Calculated properties

Crystal & Symmetry & Functional & Remark & Result \\
\hline
Cs$_3$Gd$_2$Cl$_9$ & P-3m1, #164 & r2SCAN+rVV10 & - & net magnetization 0.0 μ_B/atom \\
LaIn$_3$Te$_4$ & R-3m, #166 & r2SCAN+rVV10 & - & average La Bader charge 1.67 e; average In Bader charge 0.65 e; average Te Bader charge -0.90 e \\
LaRuAl$_4$Si$_2$ & P4/mmm, #123 & r2SCAN meta-GGA & - & enthalpy of formation -0.6 eV per atom \\
ZnNi3B4O10 & P1 & HSE06 hybrid DFT & - & largest sphere-integrated Ni moment magnitude 1.73 μ_B \\
TiTe$_3$ (titanium tritelluride) & Cmcm, #63 & HSE06 hybrid DFT & - & calculated electronic band gap 0.0 eV \\
PtRh2S4 & Fd-3m & r2SCAN meta-GGA & - & Im ε$_{inter}$ at ħω = 0.5 eV 39; Im ε$_{inter}$ at ħω = 0.75 eV 14; Im ε$_{inter}$ at ħω = 1 eV 5.2; Im ε$_{inter}$ at ħω = 1.25 eV 5.8; Im ε$_{inter}$ at ħω = 1.5 eV 9.5; Im ε$_{inter}$ at ħω = 2 eV 19 \\
Zn$_3$(AsO$_4$)$_2$·8H$_2$O & C2/m, #12 & r2SCAN+rVV10 & - & in-plane conduction-band effective mass 0.42 m0; DOS effective mass m$_d$* of the conduction band 0.44 m0; effective density of states at the conduction band edge at room temperature 7.2e+18 cm^-3; energy offset of the second conduction band from the first 2.06 eV; effective mass of holes 11 m0; in-plane hole effective mass m*$_h$,∥ 9.9 m0 \\
C$_6$H$_{10}$N$_4$O$_4$ & P-1, #2 & r2SCAN+rVV10 shifted to the HSE06 gap & - & photon energy at which the direct absorption coefficient reaches 1 μm⁻¹ 4.04 eV; calculated absorption onset relative to the band gap 0.97 eV; photon energy at which the direct absorption coefficient reaches 10 μm⁻¹ 4.08 eV; direct absorption coefficient at 589 nm 0.00 per μm; ideal solar cell efficiency η (thickness L = 0.5 μm, direct absorption) 0.8 % \\
MgPt$_5$As & P4/mmm, #123 & r2SCAN meta-GGA & - & V/N 16 Å³ per atom \\
Rb$_5$AgAs$_2$ & P6$_3$/mmc, #194 & HSE06 hybrid DFT & - & calculated electronic band gap 0.7 eV \\
Sr3Mn2AmO8 & Amm2 & r2SCAN+U & - & magnetisation μ$_{0M}$ 0.83 T; spin polarization at E$_F$ 100 % \\
MgGaSb & Pnma, #62 & r2SCAN meta-GGA & - & band center ε_5p − E$_F$ of occupied Sb states -3.29 eV \\
HgInPSe & R3m, #160 & r2SCAN+rVV10 & - & shear modulus G 22.8 GPa; modulus of elasticity 61.0 GPa; Poisson's ratio 0.34; calculated density 6.54 g/cc; bulk modulus 61.5 GPa; A^U 0.99 \\
Tl$_2$HgBr$_8$ & C2/m, #12 & r2SCAN+rVV10 shifted to the HSE06 gap & - & index of refraction along b at a wavelength of 589 nm 2.25; principal refractive index at 589 nm (axis nearly normal to the ab plane) 2.33; real part of the refractive index at 589 nm with the electric field 6° off the a axis 2.41 \\
C$_{10}$H$_8$O$_2$ & P-1, #2 & r2SCAN+rVV10 & - & DOS effective mass m$_d$* of the conduction band 10 m0; effective density of states at the conduction band edge at room temperature 7.9e+20 cm^-3; energy offset of the second conduction band from the first 0.01 eV; effective mass of holes 8.8 m0; m*$_{DOS}$,h 6.5 m0; effective density of states in the valence band at room temperature 4.1e+20 cm^-3 \\
EuHf(PO$_4$)$_2$ & C2/m, #12 & r2SCAN meta-GGA & - & net magnetization 0.6 μ_B/atom \\
Y3Sb2As & I4/mmm & r2SCAN+rVV10 & metallic, and in good metals electrons carry most of the heat & Pugh's ductility index (B/G) 1.55; speed of longitudinal sound waves 4.73 km s⁻¹; transverse sound velocity 2.79 km s⁻¹; mean sound speed 3.09 km s⁻¹; Debye temperature θ$_D$ 303 K; minimal lattice thermal conductivity (k$_{min}$) 0.62 W/m·K \\
Na$_2$Cu$_3$Ge$_4$O$_{12}$ & P-1, #2 & r2SCAN meta-GGA & - & electron mass 17° off the [10−1] direction 1.7 m0; electron mass 9° off the [111] direction 3.5 m0; electron mass 17° off the [1−10] direction 22 m0 \\
ScHf$_3$Ir$_2$ & Pmc2$_1$, #26 & r2SCAN meta-GGA & - & bare Drude plasma energy 2.72 eV; minimum Drude plasma frequency over polarization directions 2.23 eV; lowest plasmon energy 15.08 eV; solar absorptance of an opaque sample 51 %; visible light transmittance of a 10 nm film 26 %; bandwidth of hyperbolic dispersion 0.00 eV \\
Ba$_4$BiInO$_8$ & Cmmm, #65 & HSE06 hybrid DFT & - & calculated E$_g$ (direct) 2.88 eV; calculated band-gap energy (incl. SOC) 2.68 eV; calculated smallest direct gap including spin–orbit coupling (SOC) 2.90 eV \\
Am2I5 & P21/m & r2SCAN+rVV10 & - & DOS at E$_F$ with SOC 1.49 per eV per atom \\
NpTe2Br2 & C2/m & r2SCAN+rVV10 & - & avg. Bader vol. (Np) 21.0 Å^3; avg. Bader vol. (Te) 39.7 Å^3; avg. Bader vol. (Br) 35.8 Å^3 \\
Sc$_3$Mg$_3$IrGe$_2$ & P-62m, #189 & r2SCAN meta-GGA & - & average interband contribution to Im(ε) in the 800–2500 nm range 27 \\
Pb$_2$HgO$_2$IBr & Cm, #8 & r2SCAN+rVV10 & - & energy separation between the two highest valence bands 0.20 eV \\
tetragonal AlBiHf2Ni2 & #122 & r2SCAN shifted to the HSE06 gap + SOC & - & refractive index perpendicular to the c axis at 589 nm 4.44; refractive index n in the crystallographic c direction at λ = 589 nm 4.71 \\
GeO (germanium(II) oxide) & Pca2$_1$, #29 & r2SCAN+rVV10 & - & m*$_{DOS}$,h 1.2 m0; effective density of states in the valence band at room temperature 3.3e+19 cm^-3; energy separation between the two highest valence bands 1.06 eV \\
Ca$_6$MnO$_8$ & Fm-3m, #225 & HSE06 hybrid DFT & - & calculated electronic band gap 3.8 eV \\
FeAl2 & Pnma & r2SCAN meta-GGA & - & ρλ along the worst axis 34.4 ×10⁻¹⁶ Ω m² \\
Li$_5$Pt$_2$H$_9$ & I4/mcm, #140 & HSE06 hybrid DFT & - & calculated electronic band gap 0.7 eV \\
Zr4CoP & P4/mcc & r2SCAN meta-GGA & - & bandwidth of hyperbolic dispersion 0.00 eV; average interband contribution to Im(ε) in the 800–2500 nm range 48 \\
CrNi$_3$Sb$_4$ & P-3m1, #164 & HSE06 hybrid DFT & - & calculated electronic band gap 0.0 eV \\
Ba$_2$PdHfO$_6$ & Fm-3m, #225 & r2SCAN meta-GGA & - & EFG V$_{zz}$ (Ba) 0.00 ×10²¹ V/m²; EFG V$_{zz}$ (Pd) 0.00 ×10²¹ V/m²; EFG V$_{zz}$ (Hf) 0.00 ×10²¹ V/m²; EFG V$_{zz}$ (O) 12.1 ×10²¹ V/m²; EFG asymmetry parameter η at the O site 0.00; absolute value of the nuclear quadrupole coupling constant of oxygen 7.47 MHz \\